DFT results

| crystal | space group | system | functional | remark | net spin moment of the cell [μB] | largest spin moment on one atom [μB] |
|---|---|---|---|---|---|---|
| InAlAsSb | P-4m2 | neutral Sb-on-Al antisite, 32-atom cell | MS0 | doubtful | 0.223 | 0.030 |